At the DFT (r2SCAN) level, Ta18WGe11 (C2) shows a formation energy of -0.25 eV per atom.
According to DFT (r2SCAN), Cd3V2O8 (Pmc2_1, No. 26) has a formation energy of -2.01 eV per atom.
According to DFT (r2SCAN), LiIr4Al3 (Im-3m, No. 229) has a volume of 13.0 Å³ per atom.
According to r2SCAN+rVV10, a neutral Cd vacancy in Mg2HgCdTe4 (I-42m) (Cd-rich) has a formation energy of 2.78 eV.
At the r2SCAN+rVV10 level, Ag3Hg2In3Te8 (P-4, No. 81) shows a shear modulus of 13 GPa and a Young's modulus of 37 GPa.
According to DFT (r2SCAN), ThHfN2 (R-3m, No. 166) has a formation energy of -1.80 eV per atom.
According to r2SCANh, scheelite-type EuMoO4 has a calculated band gap of 0.68 eV.
According to r2SCAN+rVV10, Na2Mg3F8 (C2/m, No. 12) has a density of 2.86 g/cm³, an energy above competing phases of 50 meV/atom and a cohesive energy of 4.72 eV/atom.
According to DFT (r2SCAN), chalcopyrite ZnSnP2 has an energy of the cheapest swap of two unlike atoms of 0.81 eV.
At the hybrid DFT (HSE06) level, K2ZrO3 (Pnma, No. 62) shows a calculated band gap of 5.38 eV.
According to DFT (r2SCAN), ordered Sc3.5In1.5N (Cmmm, No. 65) has a net magnetic moment of 0.00 μB per atom.
According to DFT (r2SCAN), a neutral Se monovacancy in K2Sn2Se5 (C2/c, No. 15) (Se-rich) has a formation energy of 1.10 eV.
According to DFT (r2SCAN), a neutral Cu vacancy in stannite Cu2ZnSiS4 (I-42m) (Cu-rich) has a formation energy of 0.51 eV.
According to DD-r2SCANH with spin-orbit coupling, Pb2HgO2I2 (C2/m, No. 12) has an excess of the least direct gap over the band gap by DD-r2SCANH of 0.29 eV.
According to DFT (r2SCAN), CaB4S7 (Pmn2_1, No. 31) has a bulk modulus of 59 GPa.
At the r2SCAN+rVV10 level, TaMoN (001) (P4/nmm, No. 129) shows a work function of 2.75 eV.